Lu5Se4S (space group I4/mmm), -1% biaxial strain in the (001) plane
functional: r2SCAN meta-GGA
remark: doubtful
strain energy: 2.722 meV per atom

trigonal Hg2Zn2SSe3 (space group P3m1, no. 156), +2.4% biaxial strain parallel to (0001), zero out-of-plane strain
functional: Stillinger-Weber (force field)
strain energy: 13.21 meV per atom
⟨σ_∥⟩ (tension positive): 3.464 GPa

cubic La3MgO (space group Pm-3m, no. 221), uniaxially strained by +2% along [001], zero transverse strain
functional: MACE-MPA-0 (machine-learned potential)
strain energy: 2.679 meV per atom
uniaxial stress σ (positive in tension): 1.580 GPa

Ti2Ta2CoAl7 (space group Imm2), -1% biaxial strain in the (001) plane
functional: PET-OMat-S (machine-learned potential)
strain energy: 2.083 meV per atom
⟨σ_∥⟩ (tension positive): -2.228 GPa

Mg4ZnSeTe4 (space group Cm), +2.25% biaxial strain in the (001) plane
functional: SevenNet-l3i5+D3(BJ) (machine-learned potential)
strain energy: 4.753 meV per atom
⟨σ_∥⟩ (tension positive): 1.095 GPa

orthorhombic Ti4Bi2NaCsO12 (space group Amm2, no. 38), -0.5% equibiaxial strain in (001)
functional: MACE-MPA-0 (machine-learned potential)
strain energy: 0.410 meV per atom
⟨σ_∥⟩ (tension positive): -0.897 GPa

tetragonal ZnPd3Y2Si4 (space group P-4m2, no. 115), -1% equibiaxial strain in (001)
functional: r2SCAN meta-GGA
remark: doubtful
strain energy: 0.388 meV per atom

zinc-blende SiC, +2% biaxial strain parallel to (111), zero out-of-plane strain
functional: MEAM (force field)
strain energy: 13.67 meV per atom
⟨σ_∥⟩ (tension positive): 10.15 GPa

V5Ge3 (space group P63/mcm), -3% biaxial strain in the (0001) plane
functional: CHGNet 0.3.0 (machine-learned potential)
strain energy: 15.47 meV per atom
⟨σ_∥⟩ (tension positive): -6.572 GPa

monoclinic TaScS4 (space group P2/m, no. 10), +2.4% equibiaxial strain in (100)
functional: r2SCAN+D3(BJ)
strain energy: 12.31 meV per atom
⟨σ_∥⟩ (tension positive): 3.754 GPa

Hg3Zn2S5 (space group R3m), +2% biaxial strain in the (11-20) plane
functional: MACE-MPA-0+D3(BJ) (machine-learned potential)
strain energy: 5.690 meV per atom
⟨σ_∥⟩ (tension positive): 1.962 GPa

scheelite-type KTcO4 (space group I41/a), +0.8% biaxial strain in the (001) plane
functional: rSCAN
strain energy: 0.103 meV per atom
⟨σ_∥⟩ (tension positive): 0.337 GPa

rhombohedral CSi5 (space group R32, no. 155), -1% equibiaxial strain in (0001)
functional: DFT (PBEsol)
strain energy: 2.883 meV per atom
⟨σ_∥⟩ (tension positive): -2.886 GPa

monoclinic AgScBaSe3 (space group P21/m, no. 11), +0.8% equibiaxial strain in (001)
functional: PET-OMat-S (machine-learned potential)
strain energy: 0.661 meV per atom
⟨σ_∥⟩ (tension positive): 0.500 GPa

YCo2NiGa4 (space group R-3m), -1.5% uniaxial strain along [0001], other dimensions held
functional: MACE-MPA-0 (machine-learned potential)
strain energy: 1.615 meV per atom
uniaxial stress σ (positive in tension): -2.247 GPa

Cs2SeS2 (space group Cmc21), -3% uniaxial strain along [001]
functional: SOGGA11
remark: doubtful: it relaxed to a cell whose proportions differ from the given one's by over 8%
strain energy: 1.357 meV per atom
uniaxial stress σ (positive in tension): -0.204 GPa

rhombohedral WV3Ta2 (space group R-3m, no. 166), +2% biaxial strain parallel to (11-20), zero out-of-plane strain
functional: DFT-LDA
strain energy: 19.20 meV per atom
⟨σ_∥⟩ (tension positive): 9.931 GPa

monoclinic C12H8AuN5O3 (space group C2, no. 5), -0.75% equibiaxial strain in (001)
functional: rVV10
strain energy: 0.222 meV per atom
⟨σ_∥⟩ (tension positive): -0.304 GPa

monoclinic NbInO4 (space group P2/c, no. 13), +2% biaxial strain parallel to (001), zero out-of-plane strain
functional: PET-MAD-S 1.6 (machine-learned potential)
strain energy: 11.00 meV per atom
⟨σ_∥⟩ (tension positive): 6.961 GPa

tetragonal SnPt6Co (space group P4/mmm, no. 123), -1% equibiaxial strain in (001)
functional: PET-OMat-S (machine-learned potential)
strain energy: 1.956 meV per atom
⟨σ_∥⟩ (tension positive): -2.066 GPa

hexagonal TiWS2Se2 (space group P-6m2, no. 187), -2.4% equibiaxial strain in (0001)
functional: rev-vdW-DF2
strain energy: 16.11 meV per atom
⟨σ_∥⟩ (tension positive): -5.526 GPa

rhombohedral GeI3 (space group R-3, no. 148), -1.5% equibiaxial strain in (10-10)
functional: rev-vdW-DF2
strain energy: 1.171 meV per atom
⟨σ_∥⟩ (tension positive): -0.293 GPa

orthorhombic Ru5Mo (space group Cmmm, no. 65), +2% equibiaxial strain in (001)
functional: PET-OMat-S (machine-learned potential)
strain energy: 12.48 meV per atom
⟨σ_∥⟩ (tension positive): 7.061 GPa

Y2AuPd3 (space group P4mm), +1.5% uniaxial strain along [100]
functional: DFT (PBEsol)
strain energy: 0.802 meV per atom
uniaxial stress σ (positive in tension): 0.905 GPa